Calculated properties

We ran r2SCAN meta-GGA on an O atom (bonded to 1 In, 1 Ga and 1 Zn; 2.71 Å from the defect) at an O vacancy holding one H (charge -1; as H on metal; the missing O was bonded to 1 In and 2 Ga; nearest metals Ga at 1.6 Å, In at 1.6 Å, Ga at 2.2 Å, In at 3.1 Å and Ga at 3.6 Å) in a-InGaZnO4 obtained at a quenching rate of 3 K ps⁻¹ (remark: not checked against measurements; a learned potential made the glass; metals trap two of the electrons, and in HSE06 such forms are almost never as stable as charge +1; without the cell's charged background, about 0.2 eV higher per unit of positive charge; with the core hole its sign may differ) and found that its O 1s binding energy shift without final-state effects, relative to the O average in the defect-free film is -0.64 eV and its ΔEB(O 1s, initial state) with respect to the same site in the defect-free cell is -0.30 eV.
We ran r²SCAN+rVV10 on the reaction IMe → C5H7N2* + H* (by C-H scission, with the H going to the surface's N; IMe = 1,3-dimethylimidazol-2-ylidene) on bare TiN(100) (1.16 nm² cell) and found that its Bader net atomic charge of the reacting Ti at the saddle point is 1.85 e, its Bader net atomic charge of the reacting N at the saddle point is -1.73 e, its Bader net atomic charge of the reacting C at the saddle point is 0.03 e and its Bader net atomic charge of the reacting H at the saddle point is 0.35 e.
When the gas-phase reaction HfI4 + HF → HfFI3 + HI is calculated with PBE0-D3(BJ), the magnitude of the imaginary frequency at the transition state is 615 cm-1, the transition-state F-H bond length (bond being broken) is 1.239 Å, the transition-state Hf-I bond length (bond being broken) is 3.074 Å, the TS I-H bond distance (bond being made) is 1.817 Å and the TS Hf-F bond distance (bond being made) is 2.051 Å.
We ran a mean-field microkinetic model on optB88-vdW//rev-vdW-DF2 (worse than guessing on published processes) on the Mo(PhMe)2/purge/H2O2/purge recipe for thermal ALD of Mo on Mo(110) (doses: 10 Pa for 2 s then 100 Pa for 10 s, with 5 s purges) (remark: this model missed its lab check; depends on steps whose barriers are unknown; the model has no sink for the precursor's carbon, so any that stays limits growth; no sign that the precursor is stable; saturation is unsure, as dense layers rebuild the surface) and found that its atomic layer deposition window, upper temperature (scanned 50–400 °C) is 400 °C.
We ran LAK on r²SCAN geometries on a Ga atom (neighbours O at 1.86, 1.89 and 1.91 Å; nearest metal Zn at 2.80 Å; 2.72 Å from the defect) with the most spin in its sphere at an O vacancy holding one H (charge 0; as H on metal; the missing O was bonded to 2 Ga and 1 Zn; nearest metals Zn at 1.9 Å, Ga at 2.0 Å, Ga at 2.5 Å, Ga at 2.7 Å and Ga at 3.2 Å) in amorphous Ga-Zn-O with Ga:Zn = 2:1 (remark: not checked against measurements; a learned potential made the glass; the isotropic part lacks core polarization; this form is never the stable one in HSE06) and found that its isotropic hyperfine parameter for ⁶⁹Ga is 3411 MHz, its ⁶⁹Ga principal hyperfine coupling (smallest in magnitude) is 3333 MHz, its ⁶⁹Ga hyperfine principal value (intermediate in magnitude) is 3335 MHz and its largest-magnitude principal value of the ⁶⁹Ga hyperfine tensor is 3564 MHz.
We ran rev-vdW-DF2 on the reaction Ni(EtCp)* → Ni* + (EtCp)* on Ni-terminated δ-Ni2Si(100) (axes b < a < c) and found that its breaking Ni-C bond distance at the TS is 2.88 Å, its magnitude of the TS imaginary frequency with the slab atoms held fixed is 44 cm-1, its net QTAIM charge on the adsorbate in the transition state is -0.46 e and its ΔZPE‡ (forward) is -0.04 eV.
When a Ga atom (neighbours O at 1.80, 1.82 and 1.83 Å; nearest metal Ga at 3.06 Å; 1.78 Å from the defect) at an O vacancy (charge +1; the missing O was bonded to 3 Ga; nearest metals Ga at 1.8 Å, Ga at 2.0 Å, Ga at 2.1 Å, Zn at 3.3 Å and Zn at 3.6 Å) in amorphous Ga-Zn-O with Ga:Zn = 1:1 is calculated with LAK on r²SCAN geometries (remark: not checked against measurements; a learned potential made the glass; the isotropic part lacks core polarization; this form is never the stable one in HSE06), the isotropic hyperfine parameter for ⁶⁹Ga is 183 MHz, the ⁶⁹Ga principal hyperfine coupling (smallest in magnitude) is 157 MHz, the ⁶⁹Ga hyperfine principal value (intermediate in magnitude) is 159 MHz and the largest-magnitude principal value of the ⁶⁹Ga hyperfine tensor is 235 MHz.
We ran transition-state theory on rev-vdW-DF2//r²SCAN+rVV10 on tricarbonyl(2,3-dimethylbutadiene)ruthenium adsorbed on a full inhibitor layer of (dimethylamino)trimethylsilane (bound by SiMe3(NMe2) → SiC5H14N* + ½ H2; 1.9 per nm²), less one molecule per cell, on clean Ru(0001) (surface cell area 1.57 nm²) (remark: not checked against measurements; with estimated vibrations) and found that its Arrhenius activation energy for molecular desorption (250 °C) is 3.58 eV, its log10 k_des (k_des in s⁻¹) for desorption of the intact molecule at 150 °C is -22.9, its log10 k_des (k_des in s⁻¹) for desorption of the intact molecule at 250 °C is -14.7 and its log10 k_des (k_des in s⁻¹) for desorption of the intact molecule at 350 °C is -9.2.
We ran DFT-LDA on layered hexagonal (held flat) GaN with Zn on 8.33% of the cation sites and Nb on 4.17% of the cation sites (stress-free, one quasi-random Ga42Zn4Nb2N48 cell) (remark: not checked against measurements) and found that its unit-cell edge length a is 3.291 Å and its unit-cell edge c is 4.695 Å.
When the molecular O2 interstitial defect in amorphous InGaO (In/Ga = 1/2) (adjacent to a void, where the 0 charge state is a spin-triplet O2 molecule with one O coordinated to In at 2.61 Å and the other to no cation, EF at the conduction band edge, with respect to gaseous O2) is calculated with DD-PBE0 (remark: a learned potential made the glass; not checked against measurements, and a related check on crystals missed; without dispersion; one site in one model), the E_f (q = 0) is 0.96 eV, the E_f (q = -1) is -0.26 eV and the E_f (q = -2) is -1.30 eV.
We ran transition-state theory on rev-vdW-DF2//r²SCAN+rVV10 on the reaction SiMe2Cl2 → SiC2H6* + Cl* + Cl* (in which further bonds part too; SiMe2Cl2 = dichlorodimethylsilane) on clean W(110) (supercell area 1.13 nm², p_gas = 10 Pa) (remark: this method missed its lab check on sticking probabilities; other bonds change too) and found that its log10 of the back-reaction rate constant in s⁻¹ at 250 °C is -14.0.
We ran r2SCAN meta-GGA on an ordered alloy with Se on 1 of 16 Si sites in silicon (Si) (space group Fd-3m, No. 227) (charge-neutral Si15Se cell with F-43m symmetry, sheared on the (111) plane in the [11-2] direction, remaining stresses relaxed to zero) and found that its Si–Si distance for the most elongated Si–Si neighbor pair under 36.8% shear strain is 2.446 Å, its Si–Si distance for the most elongated Si–Si neighbor pair under 37.6% shear strain is 2.468 Å, its Si–Si distance for the most elongated Si–Si neighbor pair under 38.5% shear strain is 2.475 Å and its Si–Si distance for the most elongated Si–Si neighbor pair under 39.4% shear strain is 2.480 Å.
When the reaction GeH4(g) → GeH3* + H* (dissociative adsorption) at the two atoms of one dimer (bare Ge and bare Ge) on biaxially strained (−3.0%) clean Ge(001)-(2×1) (2.41 nm² supercell) is calculated with r²SCAN+rVV10 (remark: not checked against measurements), the E_ads before reaction (negative = bound) is -0.37 eV and the reaction energy ΔE, separated reactants → product is -1.65 eV.
When the aqueous cleavage of the Ga-O bond of Ga(OH)2(H2O)-OSn(OH)3 (a cluster model of an oxide of In, Ga, Zn or Sn, such as IGZO or ITO) by H3PO4 (3 further explicit waters, etchant at 1 mol/L, a path on which the metal first binds the new group) is calculated with PBE0-D3(BJ)/SMD//B3LYP-D4 (remark: this method missed its lab check; rough, as its top isn't a saddle; the metal has fewer neighbors than in many solids, so may react far more easily than its film; the metal may hold too few waters; ωB97M-V's barriers on metals are below measured ones; forms with a further bridge, which can be much lower, were left out), the free energy of activation ΔG_act (25 °C, max. rise from reactants or any prior minimum) is 28.7 kJ mol⁻¹ and the decadic logarithm of the Eyring–Polanyi rate per bond in s⁻¹ at 25 °C with etchant at 1 mol dm⁻³ is 7.8.
When H2 adsorbed on methylated amorphous SiO2 (a model of SiOCH), with 2.8 Si-CH3 and 1.4 OH per nm², carrying the product of O-H* + Ru(cymene)(chd) → O-Ru(cymene)(chd·H)* (surface cell area 1.45 nm²) is calculated with transition-state theory on ωB97M-V//r²SCAN+rVV10 (remark: not checked against measurements; one patch of a glass that a learned potential made; the slab may have a lower form), the Arrhenius activation energy for molecular desorption (250 °C) is 0.01 eV, the log10 k_des (k_des in s⁻¹) for desorption of the intact molecule at 150 °C is 12.8, the log10 k_des (k_des in s⁻¹) for desorption of the intact molecule at 250 °C is 12.8, the log10 k_des (k_des in s⁻¹) for desorption of the intact molecule at 350 °C is 12.8 and the log10 k_des (k_des in s⁻¹) for desorption of the intact molecule at 450 °C is 12.8.
When SiCl2N(CH3)2* on Si-terminated Mo3Si(110) is calculated with rev-vdW-DF2 (remark: this method missed its lab check), the formation energy relative to CH4(g), NH3(g), SiH4(g), HCl(g) and H2(g) is -1.98 eV.
When wurtzite AlN containing 8.33 at.% yttrium relative to total cations (cell and ions relaxed to zero stress, single Al44Y4N48 SQS cell) is calculated with HSE06 hybrid DFT (remark: the same calculation in r2SCAN+rVV10 missed its lab check), the ε∞,⊥ is 4.35 and the ε∞,∥ is 4.51.
We ran r²SCAN ΔSCF on r²SCAN+rVV10 geometries on a surface Ga atom (bonded to 3 As, and to Cl and Hf of the adsorbate; 0.6 Å below the adsorbate-free surface's top heavy atom) beside intact adsorbed HfCl4 on clean GaAs(110) surface (θ = 0.74 nm⁻²) (remark: its lab check passed, but had no case like this; its calibration, in a metal, may not carry over) and found that its Ga 2p3/2 XPS binding energy referred to the vacuum level of the surface before adsorption and calibrated to a single measured peak is 1122.10 eV.
We ran r2SCAN meta-GGA on interstitial O in a non-crystalline In-Ga-Zn mixed oxide (In:Ga:Zn = 1:1:2 by moles of metal) (at a site where it rests at charge 0 as a peroxide ion, with O bonded to Ga at 1.90 Å, In at 2.47 Å, and O bonded to Ga at 1.89 Å, Zn at 2.03 Å) (remark: a learned potential made the glass; not checked against measurements, and a related check on crystals missed; a single hole may be bound too weakly; one site in one model; a lower form of another sort isn't counted) and found that its Ec − ε(0/-1) is 0.03 eV and its ε(0/-1) − Ev is 1.40 eV.
We ran LDA on r²SCAN+rVV10 geometries on a free-standing (112) slab of tetragonal (P42/nmc) Hf0.5Zr0.5O2 with 8 cation layers (indexed on a 3.6 × 3.6 × 5.2 Å cell, Hf and Zr in alternate planes, in-plane lattice relaxed, with areas as cut, bare) (remark: not checked against measurements) and found that its parent bulk phase energy with the monoclinic (P21/c) bulk set to zero is 84.7 meV per cation.
We ran PBEsol on r²SCAN geometries on Ru_i migration in tetragonal molybdenum disilicide (MoSi2) (space group I4/mmm, No. 139) (remark: not checked against measurements; may not be converged with the cell's size) and found that its formation energy of the highest transition state for Ru migration, referenced to bulk Ru is 7.63 eV.
We ran PBEsol on HSE06 geometries on H in an interstitial position next to C on the Al site in alpha-alumina (space group R-3c, No. 167) (charge +1, spin 1/2, about C1 symmetry, nucleus: H with 1 O at 0.98 Å, part of the defect, 2.16 Å from the atom with the most spin) (remark: this charge is never the stable one) and found that its A_iso(¹H) is 0.56 MHz, its axial component b of the ¹H hyperfine tensor (with A∥ = a + 2b) is 3.83 MHz and its integrated spin magnetization in the atom's Voronoi volume is 0.009 electrons.
We ran RPBE + Boltzmann transport on tetragonal TaMoN (space group P4/nmm, No. 129) (remark: the same calculation in r2SCAN missed its lab check; the phonons aren't converged; the lattice has imaginary phonons at 295 K in one or more functionals) and found that its a-axis phonon-limited resistivity at 373 K is 12.6 micro-ohm cm, its ρc(373 K), phonon-limited is 82.7 micro-ohm cm and its orientationally averaged phonon-limited resistivity at 373 K is 17.6 micro-ohm cm.
When the reaction HF(g) → HF(surface, split or whole) on amorphous HfO2 with a starting OH coverage of 6.7 nm⁻² and an adsorbed HF loading of 0.8 nm⁻² (1.20 nm² supercell) is calculated with RPBE//r²SCAN+rVV10 (remark: not checked against measurements; a rebuilt layer, which a real surface needn't reach; one patch of a glass that a learned potential made), the avg. reaction energy, zero to current coverage is -1.16 eV.